With HSE06 hybrid DFT, we obtain for a Co dopant on a Hf site (Co_Hf) in ordered Hf0.5Zr0.5O2 [P-1] (chemically ordered alloy) a nearest-neighbour Co–O distance, charge state -2 of 2.05 Å and a Δr(Co) from the lattice site, q = -2 of 0.09 Å. Calculations on a surface Ti atom (bonded to 6 O; 1.5 Å below the adsorbate-free surface's top heavy atom) beside intact adsorbed SiCl4 on hydroxylated anatase TiO2(001) slab with 4.7 terminally bound OH per nm² of surface (surface coverage 0.78 nm⁻²) with HSE06 ΔSCF on r2SCAN+rVV10 geometries (remark: its lab check passed, but had no case like this; the real surface's full reconstruction is left out; less sure, as electrons probably drifted into a level that the hole pulls down; less sure for a transition metal in a compound) yield a ΔBE(Ti 2p3/2) vs. the substrate peak of -0.19 eV. With HSE06 hybrid DFT, we obtain for a Te dopant on an O site (Te_O) in bixbyite In2O3 [Ia-3] (spin magnetic moments of 0 and 1 μB in charge states +4 and +3, respectively) (remark: it has rearranged away from the named sites; one charge is never the lowest (negative U); the host also self-traps holes; such barriers missed their lab check, and real ones can be far lower) a classical barrier for hole capture at charge state +3 (configuration-coordinate diagram) of 0.18 eV. Calculations on an In atom (bonded to 5 O; 3.93 Å from the defect) at an O vacancy with one H 4.2 Å away (charge -1; as H on metal; the missing O was bonded to 1 In and 3 Zn; the metals nearest to the vacant site are Ga at 1.5 Å, In at 1.8 Å, Zn at 2.5 Å, Zn at 2.6 Å and Zn at 3.3 Å) in amorphous mixed oxide of indium, gallium and zinc in the atomic proportions 1:1:4 with r2SCAN meta-GGA (remark: such values missed their lab check, which had only other elements; a learned potential made the glass; metals trap two of the electrons, and in HSE06 such forms are almost never as stable as charge +1) yield a C_Q(¹¹⁵In) of -178 MHz and an asymmetry parameter of the nuclear quadrupole interaction of 0.04. With HSE06 hybrid DFT, we obtain for a P dopant on a Si site (P_Si) in zircon (ZrSiO4) (M_tot = 1 μ_B at q = -2, M_tot = 0 μ_B at q = -3, metastable state at q = -3) (remark: one charge is never the lowest (negative U); such energies were too low in their lab check) a vertical photoionization energy for electron emission from charge state -3 of 1.55 eV and a vertical PL energy, valence band hole captured by the defect at q = -3 of 4.91 eV. Calculations on Re single atom + 21.8° 5/7 tilt GB (N-N bonds) in free-standing h-BN monolayer with RPBE on r2SCAN+rVV10 geometries (remark: not checked against measurements; the saddle is unconfirmed; a trap on the path costs more to leave; from below, a trap on the path costs more to leave; assumes that the spin changes freely) yield a penetration barrier from above, relative to the landing site of 1.09 eV and a permeation barrier through the sheet from the lower side, relative to the adsorption site where the atom lands of 0.97 eV. Calculations on Pd on Cd's site in zinc-blende CdTe [F-43m] (net spin 2 μB at charge 0 and 1 μB at charge -1) with DD-r2SCAN (remark: such values missed their lab check) yield a photon energy of vertical emission on electron capture at charge 0, if radiative of 0.68 eV, a vertical photoionization energy for electron emission from charge state -1 of 1.07 eV, a vertical PL energy, valence band hole captured by the defect at q = -1 of 0.72 eV and a vertical excitation energy from the VBM to the defect level, initial charge state 0 of 1.12 eV. Calculations on the reaction 1/2 [Cu(Me-amd)]2(g) + 7/6 [AlI3]2(g) + 7/2 H2(g) → CuAl2(s) + 1/3 AlH2(Me-amd)(g) + 2/3 CH3CHNCH3(g) + 2/3 HCN(g) + 7 HI(g) (Me-amd: N,N'-dimethylacetamidinate) with RPBE//rev-vdW-DF2 (remark: this method missed its lab check, putting depositions too far uphill) yield a ΔE_rxn (electronic) of 6.84 eV, a ΔG_rxn (200 °C, each gas at 1 bar) of 3.74 eV, a ΔG_rxn (300 °C, each gas at 1 bar) of 3.18 eV and a ΔG_rxn (400 °C, each gas at 1 bar) of 2.63 eV. With PBE0-D3(BJ)//ωB97X-D3(BJ), we obtain for the gas-phase ion-pair formation e⁻ + LaCp2(SH) → LaCp(SH)⁺ + Cp⁻ + e⁻ (remark: not checked against measurements) a thermochemical threshold at 0 K of 7.59 eV. With PBEsol on r2SCAN geometries, we obtain for La on Mo's site in amorphous MoN (mean over sites) (remark: not checked against measurements; a learned potential made the glass; some hops differ from the host atom's; sites were chosen for an easy hop of the host's atom) an E_bind to an adjacent Mo vacancy (> 0 for attraction) of 1.73 eV. Calculations on the reaction Ir(C2H4)2(acac)* → Ir(CH3C(O)CC(CH3)O)(C2H4)2* + H* on Ir(111) precovered with 2.5 acac per nm² (1.61 nm² cell, acac: acetylacetonate) with optB88-vdW//rev-vdW-DF2 (remark: the same calculation in rev-vdW-DF2 missed its lab check on clean surfaces' barriers; the barrier may be far too high, as the path may not begin at the reactant's lowest pose; it binds differently on the clean surface) yield a transition-state energy relative to that on the clean surface, both referenced to the gas phase of 1.98 eV. With HSE06 hybrid DFT, we obtain for O-site N near the a-SiO2/a-InGaZnO4 interface (1.3 Å from interface 1 in a-SiO2, coordinated by 2 Si and 1 Zn) (remark: one site in one model; shallow levels aren't counted) an equilibrium charge state for EF = E_VBM of a-InGaZnO4 of 1 e and an equilibrium defect charge in the n-type limit, EF = EC of amorphous InGaZnO4 of -1 e.